{"compound": "NaCl-type lutetium monotelluride", "method": "DFT (r2SCAN)", "shear modulus [GPa]": 21, "Young's modulus [GPa]": 59}
{"compound": "orthorhombic zinc orthosilicate (Zn2SiO4)", "space_group": "Pmn21", "method": "DFT (r2SCAN)", "shear modulus [GPa]": 37, "Young's modulus [GPa]": 99}